Calculated properties

| crystal | case | method | remark | result |
|---|---|---|---|---|
| free-standing (001) slab of monoclinic (P21/c) ZrO₂ with 2 cation layers | with 2 H2O taken up on each face per 27 Å² cell | r2SCAN+rVV10 | not checked against measurements | vertical distance from cation layer 1 to cation layer 2, counted from the surface and averaged over the upper and lower faces 2.661 Å |
| monoclinic ZrO₂, space group P21/c, doped with yttrium (6.25% of cation sites) and containing 1.56% compensating oxygen vacancies | clamped to the polar phase's (111) plane at +2% biaxial strain, in its own lowest orientation, one quasi-random Zr30Y2O63 cell | r²SCAN | not checked against measurements | calculated energy gap (counting any defect levels) 4.12 eV |
| Pca2₁ HfO₂ with 3.12% Pb on cation sites, compensated by vacancies on 1.56% of O sites | stress-free, one quasi-random Hf31PbO63 cell | GGA-PBEsol | - | mean static relative permittivity at constant strain 22.8; long-axis (a) static dielectric constant, strain-clamped 20.6; static dielectric constant along b at fixed strain 24.4; clamped static relative permittivity along the polar axis c 23.4 |
| sixth intermediate in the aqueous oxidation of the Ge-Ge bond of GeF3-GeH3 (a cluster model of germanium) by HO2⁻ | 3 further explicit waters, etchant at 1 mol/L, multistep oxidation; at this point: with the bond broken and nothing in its place | ωB97M-V/SMD//B3LYP-D4 | - | IAO net charge q(Ge) of the central atom 0.99 e; IAO charge q(Ge) of the leaving atom 0.82 e |
| amorphous Ga-Zn oxide (Ga:Zn = 5:1) | O atom (bonded to 1 Ga and 2 Zn; 3.45 Å from the defect) at an O vacancy holding two H (charge +2; as one H on metal and a hydroxyl; the missing O was bonded to 2 Ga and 2 Zn; nearest metals Ga at 1.8 Å, Zn at 2.2 Å, Ga at 2.3 Å, Zn at 2.5 Å and Ga at 3.2 Å) | r²SCAN | not checked against measurements; a learned potential made the glass; without the cell's charged background, about 0.2 eV higher per unit of positive charge; with the core hole its sign may differ | O 1s binding energy shift in the initial-state approximation, relative to the O mean in the pristine film -0.19 eV; initial-state O 1s core-level binding energy shift relative to the same atom in the defect-free structure 0.41 eV |
| MeCpH adsorbed on Ru(0001) | MeCpH: 1-methylcyclopentadiene | detailed balance with unit sticking on rev-vdW-DF2 | this method missed its lab check on binding energies | log10 of the rate constant for desorption in s⁻¹ at 200 °C -6.9; log10 of the rate constant for desorption in s⁻¹ at 300 °C -2.5; log10 of the rate constant for desorption in s⁻¹ at 400 °C 0.6 |
| the reaction MoCl5(g) + 5/4 N2H4(g) → Mo(s) + 5/4 N2(g) + 5 HCl(g) | - | CCSD(T) with measured sublimation enthalpies | - | enthalpy change of the reaction at 298 K -2.24 eV |
| single Mo adatom on Cu(100) with 0.25 ML Mg substituted into the top layer | - | r2SCAN+rVV10 | the adatom is metastable, as it's lower once it enters or rearranges the surface; the added element's arrangement is assumed | ΔE for adatom–surface atom exchange -0.810 eV |
| SiO₂(101) (α-cristobalite, 4.9 single silanols/nm²) | band of the O-H stretch of OH bonded to Si (2 modes per cell) at the reacting site before the step O-H* + Si(nPr)Cl3 → O-Si(nPr)Cl2* + HCl, 1.6 nm² cell | r2SCAN+rVV10 | not checked against measurements | IR intensity per cell with the field normal to the surface 8.8 km/mol |
| amorphous In-Ga oxide (In:Ga = 1:1) | O atom (neighbours Ga at 2.00 Å (which has 4 O), Ga at 2.12 Å (5 O), In at 2.21 Å (5 O), In at 2.32 Å (6 O); 2.07 Å from the defect) at an O vacancy (charge +1; the missing O was bonded to 3 In and 1 Ga; nearest metals Ga at 2.1 Å, In at 2.1 Å, In at 2.3 Å, In at 2.5 Å and Ga at 3.3 Å) | r²SCAN | a learned potential made the glass; this form is never the stable one in HSE06 | spin-up minus spin-down s-electron count in the atomic PAW sphere 0.007 electrons; p-orbital spin population in the atom's PAW sphere 0.042 electrons |
| Si(111) with a full layer of H, one on each top Si atom | etch step H2O2(g) → H2O (near the surface, with no covalent bond to it) + O (on its neighbour Si and the site's own Si), with the surface's Si-Si (the named bond) parted (the first reaction of H2O2 near the Si-Si back bond of (*Si)2Si(OH)2; once the site has reacted with 1 H2O), 1.15 nm² cell | HSE06-D3(BJ)//r2SCAN+rVV10 | not checked against measurements | initial-state adsorption energy E_ads (negative values indicate binding) -0.50 eV; reaction energy from the separated reactants to the product -5.37 eV |
| WBr₅ + SiH₄ → W(SiH₃)Br₄ + HBr silylation transition state in the gas phase | doublet path | ωB97X-D3(BJ) | a structure keeps a stray imaginary mode | incipient H–Br bond distance 1.46 Å; H–Br Mayer bond order (forming bond) 0.78 |
| hydrogenated silicon-rich silicon nitride (SRN, a-SiN:H, H atomic fraction 13%) represented by Si₅₂N₅₆H₁₆ | reaction Si-N + H2O → Si-OH + H-N of one molecule with one Si-N bond, at one 1.73 Å bond picked as typical, with the attacked Si bonded to 1 H, 2 N and 1 Si, and the leaving N to 3 Si at angles of 108° and 127° to the bond | r2SCAN+rVV10 | this method missed its lab check on reaction energies; the glass is a bond-switching model; the attacked bond doesn't fully break | energy of reaction from the separated gas molecule and glass, negative when energetically favored 0.42 eV |
| the aqueous cleavage of the B-F bond of [B(OH)3-F]⁻ by acid hydrolysis with H3O⁺ | 3 further explicit waters, etchant at 1 mol/L, dissociative path | LC-ωPBE-D3(BJ)/SMD//B3LYP-D4 | this method missed its lab check | free energy of activation ΔG_act (25 °C, max. rise from reactants or any prior minimum) 43.7 kJ/mol; log10(k_Eyring/s⁻¹) per bond at 25 °C with 1 mol/L etchant 5.1 |
| a-InGaZnO (In:Ga:Zn = 1:3:6) | O atom (neighbours Ga at 1.85 Å (which has 4 O), Zn at 2.07 Å (5 O), In at 2.26 Å (5 O), Zn at 2.41 Å (4 O); 2.43 Å from the defect) at an O vacancy (charge +1; the missing O was bonded to 1 Ga and 2 Zn; nearest metals Zn at 1.6 Å, Ga at 1.8 Å, Zn at 2.4 Å, Zn at 2.6 Å and Ga at 2.8 Å) | LAK on r2SCAN geometries | a learned potential made the glass; this form is never the stable one in HSE06 | spin-up minus spin-down s-electron count in the atomic PAW sphere 0.006 electrons; p-orbital spin population in the atom's PAW sphere 0.080 electrons |
| interstitial H in a stack of amorphous Ta2O5 between TiN(001) electrodes | 1.1 Å from the electrode's outer plane at interface 1, 8.6×10¹³ per cm² | LAK | one site in one model | defect-induced gain in Bader electrons of the electrode 0.34; net atomic charge of H from Bader analysis 0.41 e |